Computed values

Formula & Symmetry & Case & Theory & Remark & Result \\
\hline
NH$_2$/NH-terminated β-Si$_3$N$_4$(0001) with 6.0 NH$_2$ nm⁻² and 6.0 NH nm⁻² & - & C atom (in C4H10O2Sb; bonded to 3 H and C; one of 2 alike) of the adsorbed product of the step N-H* + Sb(OEt)3 → N-Sb(OEt)2* + EtOH, coverage 0.67 per nm² & PBEsol ΔSCF on r2SCAN+rVV10 geometries & not checked against measurements; the product may have lower forms; less sure, as electrons probably drifted into a level that the hole pulls down & core-level C 1s binding-energy shift (relative to C bonded to 3 H and C in gaseous Sb(OEt)3) -1.30 eV \\
the reaction IrCl(CO)3* → IrCl(CO)2* + CO* on Ir(111) precovered with 15.5 Zn per nm² & - & 1.03 nm² cell & RPBE//rev-vdW-DF2 & it may split as it lands; the barrier may be too high, as the path starts above the reactants' lowest state; the path may rise further; only an estimate, as no saddle converged; further bonds break past the saddle & transition-state energy relative to the adsorbed reactant 0.78 eV \\
glassy ZnSnO$_3$ & - & reaction Zn-O + HF → Zn-F + H-O of one molecule with one Zn-O bond, at one 2.07 Å bond picked for a low transition state, with the attacked Zn bonded to 4 O, and the leaving O to 3 Zn and 1 Sn at angles of 97°, 111° and 125° to the bond & r2SCAN+rVV10 & this method missed its lab check on reaction energies; a learned potential made the glass; other bonds change too; the search is unsure in glasses with a metal; the molecule falls apart with no barrier; includes a lasting rearrangement of the glass & Δ$_r$E relative to the infinitely separated molecule and glass, negative if exoergic -0.70 eV \\
thermal ALD Ru on Ru(10$\bar{1}$1), pulse sequence Ru(EtCp)2 → O$_3$ & - & doses: 10 Pa for 2 s then 100 Pa for 10 s, with 5 s purges & a mean-field microkinetic model on rev-vdW-DF2 (worse than guessing on published processes) & this model missed its lab check; the model has no sink for the precursor's carbon, so any that stays limits growth; saturation is unsure, as dense layers rebuild the surface; no growth of Ru, with solid RuO2 favoured; that may be false, as this functional puts deposition too far uphill & net Ru atom uptake per ALD cycle at 100 °C 0.00 atoms/nm² \\
ZrC & Fm-3m & Ge migration by the vacancy mechanism, on Zr's site, paired with a vacancy of Zr & PBEsol on r2SCAN geometries & not checked against measurements; a lower path may be missing; activation energies built on it missed their lab check & barrier to long-range 3D migration 5.25 eV; peak energy of the highest impurity–vacancy exchange step, measured from the most strongly bound impurity–vacancy pair 1.99 eV \\
gaseous GaF3(C2H4) & - & name: (ethylene)trifluorogallium & G0W0@ωB97X-D3(BJ)//ωB97X-D3(BJ) & not checked against measurements & negative of the energy of occupied level 14 relative to vacuum, counted from the highest, degenerate levels grouped 35.7 eV \\
Ga7AlAs8 & F-43m & S on As's site, an ordered alloy, on the 16e site with 1 Al + 3 Ga neighbours at a mean 2.45 Å & r2SCAN with HSE06 band edges & this method missed its lab check & highest thermodynamically stable charge state 1 e; lowest thermodynamically stable charge state 0.00 e \\
In-Ga-Zn oxide (amorphous, 1:1:4 metal atomic ratio) & - & Zn atom (with a share of the trapped electrons; neighbours O at 2.04, 2.05 and 2.11 Å; nearest metal Zn at 2.58 Å; 1.67 Å from the defect) at an O vacancy (charge 0; the missing O was bonded to 3 Zn; nearest metals Zn at 1.6 Å, Zn at 1.7 Å, Zn at 2.1 Å, Zn at 3.0 Å and Zn at 3.0 Å) & LAK on r2SCAN geometries & such values missed their lab check; a learned potential made the glass & QCC C_Q for Zn-67 -10.6 MHz; electric-field-gradient (EFG) asymmetry η 0.33 \\
oxygen vacancy (V_O) in a-In$_2$O$_3$ & - & mean over samples & r2SCAN + transition-state theory & a learned potential made the glass; not checked against measurements; some of HISS's saddles weren't converged & trap-limited defect diffusivity at 100 °C as log10(D in cm²/s), E$_F$ at the CBM, trapping in charge state 0 -16.5 \\
H_i near the interface of In$_{0.5}$Ga$_{0.5}$P grown pseudomorphically on GaAs(001) & - & 4.2 Å into the GaAs from interface 1, bonded to 1 As + 1 Ga at charge +1, bonded to 1 Ga at charge -1 & HISS & one site in one model; the same calculation in HSE06 missed its lab check & thermodynamic charge-state transition energy (+1/-1) from the valence band top of GaAs 1.04 eV \\
a free-standing (100) film of 6 cation layers cut from polar orthorhombic (Pca21) HfO2 & - & polar axis c, 1×2 cell, bare, doped with 1 Nb for Hf and 1 N for O per 51 Å² cell, dopants in the outermost cation layer & r2SCAN on r2SCAN+rVV10 geometries & not checked against measurements; the doped film is only metastable & Nb incorporation energy from monoclinic NbON with monoclinic HfO$_2$ formed -0.359 eV per Nb; doping-induced change in the vacuum level difference (dopant-side surface minus opposite surface) -0.28 eV \\
In-Ga-Zn oxide (amorphous, 10:1:1 metal atomic ratio) & - & O atom (bonded to 3 In and 1 Zn; 3.10 Å from the defect) at an O vacancy (charge +2; the missing O was bonded to 2 In and 1 Ga; nearest metals Ga at 1.3 Å, In at 2.4 Å, In at 2.5 Å, Zn at 2.9 Å and In at 3.3 Å) & DFT-r2SCAN & not checked against measurements; a learned potential made the glass; includes a lasting rearrangement of the glass; without the cell's charged background, about 0.2 eV higher per unit of positive charge; with the core hole its sign may differ & O 1s binding energy shift in the initial-state approximation, relative to the O mean in the pristine film 0.04 eV; initial-state oxygen 1s core-electron binding energy minus that of the same atom without the defect 0.21 eV \\
4H-SiC & P6$_3$mc & scandium–fluorine complex (Sc$_{\mathrm{Si}}$–F$_{\mathrm{i}}$), 4H polytype, charge +1, Cs symmetry & PBEsol at r2SCAN's lattice & - & d(F–C) at the defect 1.452 Å \\
In-Ga-Zn oxide (amorphous, 1:4:1 metal atomic ratio) & - & O atom (bonded to 1 In and 2 Ga; 2.84 Å from the defect) at an O vacancy (charge 0; the missing O was bonded to 3 Ga; nearest metals Ga at 1.2 Å, Ga at 1.7 Å, Ga at 3.0 Å, Zn at 3.1 Å and Ga at 3.5 Å) & DFT-r2SCAN & not checked against measurements; a learned potential made the glass; with the core hole its sign may differ & O 1s binding energy shift in the initial-state approximation, relative to the O mean in the pristine film 0.38 eV; initial-state oxygen 1s core-electron binding energy minus that of the same atom without the defect 0.08 eV \\
Si$_2$N$_2$O & Cmc2$_1$ & fluorine–fluorine complex (F$_{\mathrm{O}}$–F$_{\mathrm{O}}$), charge -1, spin 1/2, about Cs symmetry, nucleus: Si with 3 N at 1.74 to 1.77 Å, 2.94 Å from the atom with the most spin, mean of 2 alike & r2SCAN on HSE06 geometries & this charge is never the stable one; the isotropic part lacks core polarization & A$_{iso}$(²⁹Si) -13.9 MHz; anisotropic ²⁹Si hyperfine constant b (A∥ = a + 2b) -1.04 MHz \\
V$_2$AlC & P6$_3$/mmc & vacancy-mediated zirconium diffusion, on Al's site, paired with a vacancy of Al & DFT-r2SCAN & this method missed its lab check; an upper bound & activation energy of diffusion at a fixed vacancy concentration 0.89 eV \\
CaF2 & Fm-3m & interstitial Ti, in the lowest form on its migration path & DFT-r2SCAN & an unsure charge correction; not checked against measurements & relaxation volume ΔV$_{rel}$ of the +2 charge state, Fermi energy at the valence band edge 16.6 Å³; relaxation volume at charge +2, Fermi level at the bottom of the conduction band 38.1 Å³ \\
amorphous In-Zn oxide (In:Zn = 5:1) & - & O atom (bonded to 3 In and 1 Zn at 2.01 to 2.24 Å), defect-free, quenched sample 4 & HSE06 on r2SCAN geometries & such values missed their lab check; a learned potential made the glass & oxygen-17 quadrupolar coupling C_Q 2.71 MHz \\
WC & P-6m2 & interstitial Br, most stable site, Br takes a site of C and pushes that atom out, Br next to 6 W and 9 C, host C displaced off the lattice sites & DFT-r2SCAN & - & minimum Br-W distance 2.38 Å; minimum Br-C distance 2.82 Å; off-center displacement of Br from the vacancy at the nearest ideal C site 0.07 Å \\
monoclinic ZrO$_2$ & P2$_1$/c & substitutional gallium on the zirconium site, net spin 3 μB at charge +2 and 2 μB at charge +1 & DFT-HSE06 & the same atoms are lower as another defect & mass-weighted structural difference ΔQ = (Σ m$_i$ ΔR_i²)^½ between charge states +2 and +1 2.46 amu^½ Å; maximum atomic displacement between charge states +2 and +1 0.12 Å \\
tetragonal SrTiO3 & I4/mcm & Re on Ti's site, net spin 2 μB at charge +1 and 3 μB at charge 0 & DD-r2SCAN & depends on the cell's size; may include a distortion of the host itself & transition level ε(+/0) measured from the VBM 2.60 eV; transition level ε(+/0) measured down from the CBM 1.15 eV \\
Si–Si bond cleavage by aqueous NH$_2$O⁻ at the (100)-like Si(OH)$_2$-Si edge site of the H-terminated Si10 cage cluster & - & 3 further explicit waters, etchant at 1 mol/L, associative path & r2SCAN-D4/SMD//B3LYP-D4 & this method missed its lab check; the change with temperature is unreliable & per-bond log10 TST rate (rate in s⁻¹) for 1 M etchant at T = 80 °C 6.2 \\
WSi$_2$ & I4/mmm & freestanding (110) thin film (t = 1.14 nm), 5 atomic layers, with 5.6 O atoms/nm² adsorbed in an ordered layer on the top face, 300 K, current along [1-10] & RPBE on rescaled r2SCAN geometries & not checked against measurements & ballistic conductance per unit width at E − E$_F$ = -0.2 eV 5.81 G₀/nm; ballistic conductance per unit width at E − E$_F$ = -0.1 eV 5.89 G₀/nm; ballistic conductance per unit width at E − E$_F$ = +0.1 eV 5.15 G₀/nm; ballistic conductance per unit width at E − E$_F$ = +0.2 eV 4.96 G₀/nm \\
wurtzite GaN & P6$_3$mc & aluminum–beryllium complex (Al$_{\mathrm{Ga}}$–Be$_{\mathrm{i}}$), charge +2, Cs symmetry, atom: the defect's Al, with 4 N and 1 Be as neighbours & DFT-r2SCAN & further local modes may be missing & Einstein frequency along the stiffest axis (all other atoms fixed) 538 cm^-1; Einstein wavenumber along the intermediate principal axis (all other atoms fixed) 492 cm^-1; Einstein-oscillator wavenumber ν̃_E for one atom vibrating along its axis of smallest force constant in an otherwise rigid lattice 370 cm^-1 \\